Computed values

PBEsol on HSE06 geometries gives a Si vacancy defect neighboring a S-for-O substitution in low quartz (silica) (charge -1, spin 1/2, about C1 symmetry, nucleus: Si with 4 O at 1.58 to 1.65 Å, 3.23 Å from the atom with the most spin) (remark: this charge is never the stable one; the isotropic part lacks core polarization) a ²⁹Si a_iso of -3.71 MHz and an axial component b of the ²⁹Si hyperfine tensor (A∥ = a + 2b) of -2.86 MHz.
rev-vdW-DF2 gives AlI adsorbed on the O-precovered (6.6 nm⁻²), Al/Co-terminated CoAl(110) surface (A = 0.91 nm²) a net QTAIM charge on the adsorbate of 1.45 e, an adsorption-induced work function change of -0.31 eV and a highest harmonic vibrational frequency of the adsorbate of 506 cm^-1.
hybrid DFT (HSE06) gives an O vacancy defect neighboring a S-for-O substitution in monoclinic hafnium oxide (charge +1, spin 1/2, on the O site with 3 Hf at a mean 2.08 Å and the O site with 3 Hf at a mean 2.08 Å, about C1 symmetry, nucleus: Hf with 6 O at 2.03 to 2.28 Å and 1 S at 2.50 Å, 5.95 Å from the atom with the most spin) (remark: hardly checked against measurements for such a metal; the orbital term is left out, and may be large; the isotropic part lacks core polarization) a Hf-177 isotropic HFCC of 45.2 MHz and a ¹⁷⁷Hf anisotropic hyperfine parameter b (A∥ = a + 2b) of 2.56 MHz.
DD-PBE0 on HSE06 geometries predicts that Se on a lattice site neighboring Bi on a lattice site in silicon-I (charge 0, spin 1/2, about C3v symmetry, nucleus: Si with 3 Si at 2.33 to 2.34 Å and 1 Se at 2.44 Å, with the most spin, mean of 3 alike) (remark: probably depends on the cell's size) has a net spin within the atom's Voronoi cell of 0.099 electrons.